Simulation summary

formula; space group; theory; formation energy [eV atom⁻¹]
AcKSiSe4; P2_1; r2SCAN+rVV10; -1.52
Zr-Mo-Tc compound Zr2MoTc3; R-3m; DFT (PBEsol); -0.26
L12 InMg3; Pm-3m; DFT (r2SCAN); -0.11
ScZr2C3 (scandium zirconium carbide); P-3m1; DFT (r2SCAN); -0.78